Computed values

HfZrO4 in Pc, La on Zr's site next to interstitial H, polar orthorhombic phase, Hf and Zr in alternate (001) planes, charge 0, C1 symmetry, local vibrational mode: the 2nd highest of 2, a bend or wag of H across its bond to O; DFT-r2SCAN; proportion of the vibrational mode's kinetic energy localised on the hydrogen of the defect 0.91; fractional contribution to the kinetic energy of the mode from one oxygen atom located 0.97 Å from the defect hydrogen 0.04
P_C near the interface of SiO2 with the polar (0001) and (000-1) faces of 4H-SiC, 3.8 Å into the 4H-SiC from its (0001) silicon-face interface with SiO2 (interface 1); DFT-r2SCAN (remark: one site in one model; one charge is only metastable; the same calculation in HSE06 missed its lab check); E_t − E_v (+1/0), 4H-SiC 2.65 eV; E_t − E_v (0/-1), 4H-SiC 2.96 eV
amorphous Ga-Zn-O with Ga:Zn = 2:1, H atom (neighbours Ga at 1.86 Å (which has 4 O); nearest O at 2.43 and 2.44 Å; H at 0.922 Å) at an O vacancy holding two H (charge +1; as H2; the missing O was bonded to 2 Ga and 2 Zn; nearest metals Ga at 2.2 Å, Ga at 2.3 Å, Zn at 2.3 Å, Zn at 2.4 Å and Zn at 3.4 Å); DFT-r2SCAN (remark: a learned potential made the glass; this form is never the stable one in HSE06); N_s↑ − N_s↓ in the atom's PAW sphere 0.061 electrons
gas-phase dissociative electron attachment e⁻ + WO2(OtBu)2 → WO(OtBu)2 + O⁻; ωB97M-V//ωB97X-D3(BJ) (remark: not checked against measurements); thermodynamic energy threshold E_thr at 0 K 5.33 eV
wurtzite ZnO, N-Cu pair (N_O–Cu_Zn), charge -1, spin 1/2, about C3v symmetry, nucleus: Cu with 1 N at 1.87 Å and 3 O at 2.04 Å, part of the defect and with the most spin; r2SCAN on HSE06 geometries (remark: not checked against measurements); ⁶³Cu NQCC (eQV_zz/h) -96.5 MHz
elementary step CH3CH2I* → CH3CHI* + H* on F-covered Mo(110) with 10.7 preadsorbed F atoms per nm², in-plane cell area 1.12 nm²; rev-vdW-DF2 (remark: this method missed its lab check on clean surfaces' barriers; the layer has a lower arrangement that the search missed; the layer rearranges into a higher form than its reference, and a lower one may exist; any barrier to entering the layer is left out); transition-state energy referenced to the vapour-phase reactant 0.21 eV
uncoated rutile-phase TiO2(110), ordered monolayer of the sulfonic acid C12H26O3S (R-SO3H → RSO3* + H*, R = dodecyl, H* on a surface anion); BEEF-vdW on rev-vdW-DF2 geometries (remark: not checked against measurements; sensitive to the slab's thickness; a small difference, which magnifies errors; at one density or more, not every molecule is bonded to the surface; at one density or more, protons moved, so the layer isn't quite the equation's product); reaction energy ΔE_r per molecule inserted into the monolayer (from 3.49 to 5.23 molecules/nm², negative if downhill) -0.8 eV
the reaction SiHCl3* → SiCl3* + H* on Si-terminated PtSi(011) (axes b < a < c) precovered with 3.8 CH2CHCH2 per nm², 1.58 nm² cell; harmonic transition-state theory on r2SCAN+rVV10//rev-vdW-DF2 (remark: the same calculation in rev-vdW-DF2 missed its lab check on clean surfaces' barriers; the barrier may be too high, as the path starts above the reactants' lowest state; may be too fast, as any rise to the separated fragments isn't counted); log10 of the forward rate constant in s⁻¹ at 200 °C 1.3; log10 of the forward rate constant in s⁻¹ at 300 °C 3.2; log10 of the forward rate constant in s⁻¹ at 400 °C 4.5; decadic logarithm of the reactive sticking coefficient at 300 °C in the absence of blocking by the layer -9.2
F-terminated Si(100)-(2×1) (one F per dimer atom), etch step (*Si)2(*SiF)SiF + NF3(g) → (*Si)(*SiF)SiF2 + *Si(NF2) (NF3 breaking the Si-Si back bond), simulation cell of 1.18 nm²; r2SCAN+rVV10 (remark: other bonds change too); change in surface-normal dipole per cell with products adsorbed vs. the pre-reaction surface (outward positive) -0.04 e Å
atomic Si adsorbed on Si-terminated MnP-type RhSi(011) (axes b < a < c) precovered with 12.6 Si per nm², 1.58 nm² cell; optB88-vdW//rev-vdW-DF2 (remark: the same calculation in rev-vdW-DF2 missed its lab check on clean surfaces; the surface itself rearranges; the search may have missed a lower arrangement of the layer); energy of formation from SiH4(g) and H2(g) -0.01 eV; ΔE_ads relative to the clean surface (positive = weaker adsorption) 0.46 eV
monoclinic Ga2O3, Au at the Ga position, charge +1, spin 1/2, on the Ga site with 6 O at a mean 2.00 Å, about C1 symmetry, nucleus: Ga with 6 O at 1.91 to 2.15 Å, 3.13 Å from the atom with the most spin; DD-PBE0 on HSE06 geometries (remark: the isotropic part lacks core polarization); isotropic hyperfine parameter a(⁶⁹Ga) -37.3 MHz; b(⁶⁹Ga) (axial hf term, A∥ = a + 2b) 0.77 MHz
an SnS-type monolayer of PbGeS2 (Ge and S above, Pb and S below), relaxed from a polar start; DFT (LDA) (remark: not checked against measurements); Z_eff per metal atom over its polar displacement 4.5 e